## a free-standing (011) film of 8 cation layers cut from polar orthorhombic (Pca21) HfO2, polar axis c, with 4 H2O taken up on each face and 1 × (H⁺ taken off on the positive face and H⁺ added on the negative face) per 37 Å² cell
r²SCAN on r²SCAN+rVV10 geometries results
remark: not checked against measurements; the bare film is only metastable
E_ads(H₂O) per cell vs. the bare slab (negative = favourable): -10.919 eV

## unsupported (110) nanosheet comprising 6 cationic layers of t-ZrO₂ (P42/nmc), indexed in a 3.6 × 3.6 × 5.2 Å basis, double-sided H₂O adsorption, 1 per side per 26 Å² cell
LDA on r²SCAN+rVV10 geometries results
remark: the same calculation in r2SCAN+rVV10 missed its lab check; the bare film is only metastable; it may have no barrier to the lower form; only metastable
reaction energy per H₂O taken up by the bare film (negative if exothermic): -2.373 eV